Simulation summary

| Compound | Space group | Method | Remark | Heat of formation [eV atom⁻¹] |
|---|---|---|---|---|
| KZrAsO5 | C2/c | rev-vdW-DF2 | doubtful: it includes the strain energy of another functional's geometry | -2.39 |